* clean (110) surface of tungsten, ZrCl4 adsorbed on a full inhibitor layer of (dimethylamino)trimethylsilane (bound by SiMe3(NMe2) → SiC5H14N* + ½ H2; 2.0 per nm²), less one molecule per cell,, 1.48 nm² cell: r2SCAN+rVV10 (remark: not checked against measurements) molecular adsorption energy (negative if bound) -3.92 eV
* amorphous Si3N4 surface with 4.3 NH2 nm⁻² and 4.3 NH nm⁻², HfCl4 adsorbed on a full inhibitor layer of methanesulfonic acid (bound by MeSO3H + NH2* → CH3SO3* + NH3; 3.4 per nm²), 1.16 nm² cell: optB88-vdW//r2SCAN+rVV10 (remark: not checked against measurements; one patch of a glass that a learned potential made; the slab has a lower form) molecular adsorption energy (negative if bound) -1.37 eV
* methylated a-SiO2 (SiOCH model) with 2.8 Si-CH3 and 1.4 OH per nm², 3-hexyne adsorbed, 1.45 nm² cell: r2SCAN+rVV10 (remark: not checked against measurements; one patch of a glass that a learned potential made; the slab may have a lower form) molecular adsorption energy (negative if bound) -0.76 eV
* non-crystalline Al2O3 with 7.2 surface OH groups per square nanometer, dicarbonyl(methylcyclopentadienyl)(nitrosyl)molybdenum adsorbed on a full inhibitor layer of (dimethylamino)trimethylsilane (bound by SiMe3(NMe2) + H* → SiC3H9* + C2H7N; 2.7 per nm²), 1.11 nm² cell: r2SCAN+rVV10 (remark: not checked against measurements; one patch of a glass that a learned potential made; the slab has a lower form) molecular adsorption energy (negative if bound) -0.76 eV
* clean (110) surface of molybdenum, (diisopropylamino)silane adsorbed on a full inhibitor layer of butanethiol (bound by BuSH → C4H9S* + ½ H2; 5.9 per nm²), less one molecule per cell,, 1.54 nm² cell: r2SCAN+rVV10 (remark: not checked against measurements) molecular adsorption energy (negative if bound) -0.40 eV
* non-crystalline Ta2O5 with 4.7 surface OH groups per square nanometer, tricarbonyl(trimethylenemethane)ruthenium adsorbed on a full inhibitor layer of acetylacetone (enol) (bound by Hacac + OH* → C5H7O2* + H2O; 3.1 per nm²), less one molecule per cell,, 1.27 nm² cell: r2SCAN+rVV10 (remark: not checked against measurements; one patch of a glass that a learned potential made; the slab has a lower form) molecular adsorption energy (negative if bound) -0.87 eV
* OH-terminated amorphous TiO2 (4.1 groups/nm²) bearing O-Ru(PhEt)(Et-chd·H)* formed from Ru(PhEt)(Et-chd) and O-H*, H2 adsorbed, 1.46 nm² cell: HSE06-D3(BJ)//r2SCAN+rVV10 (remark: not checked against measurements; one patch of a glass that a learned potential made; the precursor's own reaction is doubtful) molecular adsorption energy (negative if bound) -0.12 eV
* clean (0001) surface of ruthenium, tricarbonyl(1,3-cyclohexadiene)ruthenium adsorbed on a full inhibitor layer of butylphosphonic acid (bound by BuPO3H2 → PC4H10O3* + ½ H2; 5.7 per nm²), 1.57 nm² cell: r2SCAN+rVV10 (remark: not checked against measurements; the reference layer relaxed to a lower form) molecular adsorption energy (negative if bound) -0.48 eV
* bare cubic TaN(100), distorted, MoF6 adsorbed, 1.54 nm² cell: r2SCAN+rVV10 (remark: not checked against measurements; a structure isn't fully relaxed; the ideal slab's distortion is peculiar to this cell) molecular adsorption energy (negative if bound) -5.88 eV
* bare Cu(111), tetrakis(dimethylamido)hafnium adsorbed on a full inhibitor layer of 1,2,4-triazole (bound by triazole → C2H2N3* + ½ H2; 5.4 per nm²), 1.48 nm² cell: optB88-vdW//r2SCAN+rVV10 (remark: not checked against measurements) molecular adsorption energy (negative if bound) -2.20 eV
* amorphous WO3, OH coverage 4.1 nm⁻² (native WOx model), H2 adsorbed on a full inhibitor layer of (dimethylamino)trimethylsilane (bound by SiMe3(NMe2) + H* → SiC3H9* + C2H7N; 2.7 per nm²), 1.46 nm² cell: r2SCAN+rVV10 (remark: this method missed its lab check on layers' densities and losses; one patch of a glass that a learned potential made) molecular adsorption energy (negative if bound) -0.07 eV
* non-crystalline HfO2 with 6.7 surface OH groups per square nanometer, (ethylcyclopentadienyl)(pyrrolyl)ruthenium adsorbed, 1.19 nm² cell: rev-vdW-DF2//r2SCAN+rVV10 (remark: not checked against measurements; one patch of a glass that a learned potential made) molecular adsorption energy (negative if bound) -1.61 eV
* amorphous MoO3 with 4.1 OH per nm² (a model of molybdenum's native oxide), tricarbonyl(trimethylenemethane)ruthenium adsorbed on a full inhibitor layer of acetic acid (bound by AcOH + OH* → C2H3O2* + H2O; 4.1 per nm²), 1.46 nm² cell: optB88-vdW//r2SCAN+rVV10 (remark: not checked against measurements; a structure isn't fully relaxed; one patch of a glass that a learned potential made; the reference layer relaxed to a lower form) molecular adsorption energy (negative if bound) -0.75 eV
* hydroxylated monoclinic ZrO2(-111), with 4.5 bridging OH per nm², carrying the product of MoCl5 → MoCl4* + Cl*, H2 adsorbed, 1.33 nm² cell: ωB97M-V//r2SCAN+rVV10 (remark: not checked against measurements; the precursor's own reaction is doubtful; the reference surface relaxed to a lower form) molecular adsorption energy (negative if bound) -0.14 eV
* clean (0001) surface of cobalt, MoCl5 adsorbed on a full inhibitor layer of acetic acid (bound by AcOH → C2H3O2* + ½ H2; 6.8 per nm²), 1.47 nm² cell: r2SCAN+rVV10 (remark: not checked against measurements; the adsorbed precursor is ionized, so this holds only at about one per cell) molecular adsorption energy (negative if bound) -1.79 eV